Q: What does the Wannier-Mott model (on r2SCAN's masses and permittivity) give for HgZn<sub>2</sub>S<sub>3</sub> (space group Fdd2, #43) (remark: by the Wannier-Mott model)?
A: The S<sub>1</sub> exciton binding energy on the G₀W₀ band structure is 0.0351 eV.

Task: estimate the the Wannier-Mott model (on r2SCAN's masses and permittivity) result for BaCdS<sub>2</sub> (space group Pnma, #62) (remark: by the Wannier-Mott model).
Answer: S<sub>1</sub> exciton binding energy on the G₀W₀ band structure 0.102 eV